Computed values

## Y diffusion along the (10-11)[1-210] symmetric tilt grain boundary in hcp Ru
RPBE results
remark: the same calculation in r2SCAN missed its lab check
Y_Ru–V_Ru pair migration barrier along [1-210]: 2.31 eV
Y_Ru–V_Ru pair migration barrier along [10-1-2]: 2.98 eV